{"formula": "SiO2(101) (α-cristobalite, OSiMe3: 2.4 nm⁻², OH: 2.4 nm⁻²)", "case": "surface Si atom (bonded to O and 2 C, and to C of the adsorbate; 1.4 Å below the adsorbate-free surface's top heavy atom) beside reacted CH2 (turned into C2H5 (with CH3 from the slab, on Si)), coverage 0.61 per nm²", "xc": "r²SCAN+rVV10", "remark": "one of several forms of this termination; other products may be lower", "Si-O bond distance [Å]": 1.68, "Si-C bond distance [Å]": 1.86, "Si–C(ads) bond length [Å]": 1.89}